DFT results

Formula	Symmetry	Method	Result
Ba5AuP	P21/m	r2SCAN+rVV10	Vzz(Au) -14.8 ×10²¹ V/m²; quadrupole asymmetry parameter for gold 0.24; magnitude of the Au quadrupole coupling constant 195 MHz; highest-frequency Au NQR line 98.7 MHz
calcium mercury chloride CaHgCl₂	R3̄m, no. 166	r2SCAN+rVV10	Vzz(Hg) 1.71 ×10²¹ V/m²; quadrupole asymmetry parameter for mercury 0.00
Y-Rh-Pt-In compound Y₂Rh₃PtIn₂	P3m1, no. 156	r²SCAN	Vzz(Pt) -8.58 ×10²¹ V/m²; quadrupole asymmetry parameter for platinum 0.00
Hf-Ni-Ir-Zn compound HfNiIrZn	I4̄m2, no. 119	r²SCAN	Vzz(Ir) 3.05 ×10²¹ V/m²; quadrupole asymmetry parameter for iridium 0.00; magnitude of the Ir quadrupole coupling constant 60.2 MHz; highest-frequency Ir NQR line 30.1 MHz
Cu-Au-Zn compound CuAu₄Zn₄	I4/mmm, no. 139	r²SCAN	Vzz(Au) -4.31 ×10²¹ V/m²; quadrupole asymmetry parameter for gold 0.44
Sc-Pt-Ag compound Sc₄Pt₂Ag₃	P3̄m1, no. 164	r²SCAN	Vzz(Pt) 5.04 ×10²¹ V/m²; quadrupole asymmetry parameter for platinum 0.00
Ag-Au compound Ag₅Au	P4/mmm, no. 123	r²SCAN	Vzz(Au) 4.83 ×10²¹ V/m²; quadrupole asymmetry parameter for gold 0.00; magnitude of the Au quadrupole coupling constant 63.8 MHz; highest-frequency Au NQR line 31.9 MHz
Fe2IrPt2	Immm	r²SCAN	Vzz(Pt) 5.10 ×10²¹ V/m²; quadrupole asymmetry parameter for platinum 0.35
Cs3KAu2H6	P-3m1	r2SCAN+rVV10	Vzz(Au) 97.7 ×10²¹ V/m²; quadrupole asymmetry parameter for gold 0.00
Au₄GeBi	F4̄3m, no. 216	r²SCAN	Vzz(Au) -27.1 ×10²¹ V/m²; quadrupole asymmetry parameter for gold 0.00; magnitude of the Au quadrupole coupling constant 358 MHz; highest-frequency Au NQR line 179 MHz
AuTeO₄	Cmmm, no. 65	r2SCAN+rVV10	Vzz(Au) -8.21 ×10²¹ V/m²; quadrupole asymmetry parameter for gold 0.47; magnitude of the Au quadrupole coupling constant 109 MHz; highest-frequency Au NQR line 56.3 MHz; quadrupole asymmetry parameter for tellurium 0.15
La-Ir compound LaIr	Pnma, no. 62	r²SCAN	Vzz(Ir) 18.5 ×10²¹ V/m²; quadrupole asymmetry parameter for iridium 0.09